Simulation summary

Calculations on the (101) surface plane of Pt₈Al₂₁ in I4₁/a, No. 88 (top layer Al, then PtAl₃, Pt, Al, PtAl and 4 Al) with DFT (r2SCAN) yield an out-of-plane displacement of outer aluminum atoms (positive away from the slab centre) of -0.35 Å.

With DFT (r2SCAN), we obtain for a chemically disordered alloy of MgSiₓGe₁₋ₓN₂ (x = 0.375) in Pna2₁, No. 33 a mean atomic volume of 11.3 A^3/atom.

With r2SCAN+rVV10, we obtain for Tl3SbBr6 in P42/m a calculated band gap Eg of 2.29 eV.

With r2SCAN+U+rVV10, we obtain for the (021) surface plane of MnC₆O₆N₂H₆S₂F₆ in P1̄, No. 2 (top layer ON, then F) an on-site magnetic moment μ of the outermost Mn atoms of 4.16 μ_B.

With DFT (r2SCAN), we obtain for the (110) surface plane of Ag₂FeSnS₄ in I4̄2m, No. 121 (top layer FeSnS₂, then Ag₂S₂ and, on the other side, top layer Ag₂S₂, then FeSnS₂) a mean specific surface energy of 0.43 J/m2, a height of occupied surface states above the valence-band maximum (VBM) of 0.19 eV, an offset of the empty surface band minimum below the bulk CBM of 0.30 eV and an isotropic part of the mean tensile surface stress of 0.4 N/m.

With DFT (r2SCAN), we obtain for the (100) surface plane of Fe₂TiAl in Fm3̄m, No. 225 (top layer 2 Fe, then TiAl) a vacuum work function of 4.06 eV.

Calculations on Zn at infinite dilution in FeAl in P4/mmm, No. 123 with DFT (r2SCAN) (remark: it replaces Fe) yield a heat of solution ΔH_sol at the solubility limit of 0.25 eV and a ΔV of 2.6 Å³ per solute atom.

Calculations on a B–Te defect pair (B_{Ga}–Te_{As}) in zinc-blende GaAs with hybrid DFT (HSE06) yield a pairing energy for Fermi level at the valence band maximum (positive if bound) of 0.01 eV, a pairing energy for Fermi level in the middle of the gap (positive if bound) of 0.01 eV, a pairing energy for Fermi level at the conduction band minimum (positive if bound) of 0.01 eV and a pairing energy for neutral defects (positive if bound) of 0.01 eV.